At the DFT (LDA) level, the (001) facet of Ga1 In6 Sn2 [#12] (thickness t = 10.1 Å) shows a density of states N(E) averaged over approximately E$_F$ ± 0.2 eV of 0.357 states/eV per atom. According to DFT-r2SCAN, the (10$\bar{1}$0) facet of MAX-phase Mo$_2$GaC (thickness t = 10.5 Å) has a density of states N(E) averaged over approximately E$_F$ ± 0.2 eV of 0.791 states/eV per atom. According to DFT-r2SCAN, the (100) facet of Al1 Ti5 Zn2 [#139] (thickness t = 4.0 Å) has a density of states N(E) averaged over approximately E$_F$ ± 0.2 eV of 1.107 states/eV per atom. At the DFT-PBEsol level, a (0001) film of Pt2Cu (about 13 Å thick, with Ni for the outermost Pt) shows a density of states N(E) averaged over approximately E$_F$ ± 0.2 eV of 1.484 states/eV per atom, a spin polarization ratio near the Fermi energy of -61.72 % and a largest atomic spin magnetic moment of 0.601 μB. At the DFT-HSE06 level, the (010) facet of TiNiSi-type TiPtGe (thickness t = 3.9 Å) shows a density of states N(E) averaged over approximately E$_F$ ± 0.2 eV of 0.650 states/eV per atom. At the vdW-DF-C09 level, In2 Zn4 Zr3 [#12] shows a density of states N(E) averaged over approximately E$_F$ ± 0.2 eV of 0.467 states/eV per atom. At the DFT (LDA) level, the (110) surface of SrCaAg2 [P4/mmm] (5.3 Å film) shows a density of states N(E) averaged over approximately E$_F$ ± 0.2 eV of 0.595 states/eV per atom. At the DFT-r2SCAN level, the (11$\bar{2}$0) facet of Ir [#166] (thickness t = 10.8 Å) shows a density of states N(E) averaged over approximately E$_F$ ± 0.2 eV of 1.122 states/eV per atom.